Calculations on the reaction Ru(EtCp)* + O* → Ru* + cyclo[C(CH2CH3)CHCH(O)CHCH]* on Ru(10-11) with r2SCAN+rVV10//rev-vdW-DF2 (remark: the same calculation in rev-vdW-DF2 missed its lab check; the path may rise further; only an estimate, as no saddle converged) yield an activation barrier from the separately adsorbed reactants of 2.04 eV.
With optB88-vdW//rev-vdW-DF2, we obtain for Mo(acac)2* + O* → Mo(CH3C(O)CHC(CH2)O)(acac)* + OH* on Mo(321) (acac: acetylacetonate) (remark: the same calculation in rev-vdW-DF2 missed its lab check) an activation barrier from the separately adsorbed reactants of 1.02 eV.
Calculations on the reaction Rh(MeCp)(chd)* + O* → Rh(cyclo[C(CH2)CHCHCHCH])(chd)* + OH* on Rh(111) (chd: 1,3-cyclohexadiene) with rev-vdW-DF2 (remark: this method missed its lab check) yield an activation barrier from the separately adsorbed reactants of 1.08 eV.
With r2SCAN+rVV10//rev-vdW-DF2, we obtain for the surface step CHC(O)O* + O* → CC(O)O* + OH* on the (211) face of iridium (remark: the same calculation in rev-vdW-DF2 missed its lab check) an activation barrier from the separately adsorbed reactants of 1.73 eV.